Q: What does HISS give for I5Li2Rb3 (No. 71)?
A: The electron band mass is 0.31 m_0.

Task: estimate the DFT (r2SCAN) result for GeRu4Si3 (No. 146).
Answer: mixing enthalpy with respect to P213 RuSi and P213 RuGe 11.29 meV/atom

Task: estimate the DFT (r2SCAN) result for AlCuIrRu (No. 99).
Answer: lattice parameter along the a axis 2.875 angstrom, cell parameter along the c axis 6.334 angstrom, D_calc 12.17 g/cm3, ⟨d_NN⟩ 2.528 angstrom and shortest interatomic contact 2.475 angstrom

Q: What does r2SCAN+rVV10 give for Sn_Si in akimotoite (magnesium metasilicate) (No. 148) (1/14 substitution) (remark: doubtful: the cell isn't fully relaxed)?
A: The ΔE_sub is 4.31 eV.

Task: estimate the r2SCAN+rVV10 result for a (100)-oriented surface of Cr7V (No. 139) (6.0 Å slab).
Answer: DOS near E_F (about ±0.2 eV) 1.069 states/eV per atom

Q: What does PET-MAD-S 1.6 (machine-learned potential) give for CaScSe2 (No. 166)?
A: The cell volume per atom is 22.9 A^3/atom.

Task: estimate the r2SCAN+D3(BJ) result for In5P3Sb2 (No. 5).
Answer: electron band mass 0.04 m_0

Q: What does DFT-PBEsol give for AsNiZn (No. 129)?
A: The DOS near E_F (about ±0.4 eV) is 0.449 states/eV per atom.

Q: What does DFT (r2SCAN) give for MoW5Ir4Ni2 (Cm)?
A: The cell volume per atom is 14.4 A^3/atom.

Task: estimate the PET-OMat-S (machine-learned potential) result for Co_Ni in Ni2Ti2Zn3 (No. 166) (1/8 substitution).
Answer: ΔE_sub 0.17 eV

Q: What does DFT (r2SCAN) give for Li_i^{0} in CaCoO6Te (No. 149) (simulation box of 27 atoms) (remark: doubtful: the run may have ended in a false, metastable or unconverged electronic or spin state)?
A: The DOS near E_F (about ±0.4 eV) is 0.368 states/eV per atom, the spin polarization around the Fermi energy is -82.28 % and the largest atomic spin magnetic moment is 0.549 μ_B.

Q: What does MACE-MPA-0 (machine-learned potential) give for C4Ti2VW (No. 12)?
A: The cell volume per atom is 9.8 A^3/atom.

Task: estimate the HSE12 result for Ga_Al^{0} in AlGa2N4Sc (No. 38) (simulation box of 32 atoms).
Answer: computed largest energy gap near the Fermi level 4.053 eV and computed energy gap between occupied and unoccupied states 4.053 eV

Task: estimate the DFT (r2SCAN) result for Sb_Hf (4-fold site) in Ge2Hf3 (No. 127) (1/18 substitution).
Answer: ΔE_sub 2.61 eV

Task: estimate the AM05 result for MoFeGa (P-62m).
Answer: DOS near E_F (about ±0.4 eV) 0.562 states/eV per atom

Q: What does hybrid DFT (HSE06) give for F5OSn2 (No. 12)?
A: The computed largest energy gap near the Fermi level is 3.535 eV and the computed energy gap between occupied and unoccupied states is 3.535 eV.

Task: estimate the r2SCAN+D3(BJ)-ATM result for the (100) surface of InAl4P5 (I-4) (8.8 Å film).
Answer: computed E_g (direct) 0.774 eV

Q: What does PET-OMat-S (machine-learned potential) give for AgHfS4Sc (No. 74)?
A: The VRH shear modulus G is 24.49 GPa, the isotropic Young's modulus in the Voigt–Reuss–Hill (VRH) scheme is 65.78 GPa, the highest Γ-point phonon frequency of the simulation cell is 353.7 cm-1, the ν_VRH is 0.343, the longitudinal sound speed in the polycrystalline material is 4.561 km/s and the polycrystalline shear wave velocity is 2.228 km/s.

Task: estimate the optB88-vdW result for Ti_Y (next to 6 Se) in SSe3Y4 (No. 221) (1/16 substitution) (remark: doubtful: the average over energy may be far from the value at the Fermi level itself, and can even change the other way).
Answer: DOS near E_F (about ±0.4 eV) 0.543 states/eV per atom

Q: What does DFT-PBEsol give for LiNaO4W (No. 146) (remark: doubtful: the cell isn't fully relaxed)?
A: The low-frequency dielectric constant is 4.9.

Q: What does optB86b-vdW give for Ti substituting for Zr (next to 2 Ni and 10 Si) in Zr2NiSi3 (Fmmm) (1 in 8)?
A: The DOS near E_F (about ±0.4 eV) is 0.314 states/eV per atom.

Task: estimate the DFT (r2SCAN) result for Ag3Ni3Sn2 (No. 166).
Answer: lattice parameter along the a axis 4.348 angstrom, cell parameter along the c axis 23.47 angstrom, D_calc 9.554 g/cm3, ⟨d_NN⟩ 2.614 angstrom and shortest interatomic contact 2.511 angstrom

Q: What does mTASK give for Ge2Si5 (No. 119)?
A: The computed largest energy gap near the Fermi level is 1.147 eV and the computed energy gap between occupied and unoccupied states is 1.147 eV.

Task: estimate the MACE-MPA-0 (machine-learned potential) result for the (010) surface of Ca3Ni2Ga3 (C2/m) (8.2 Å film).
Answer: surface energy per unit area 0.97 J/m2